Crystal & Space group & Functional & Elastic tensor component C44 [GPa] \\
\hline
ScAlN2 & P4/mmm & PET-OMAD-S (machine-learned potential) & 184.3 \\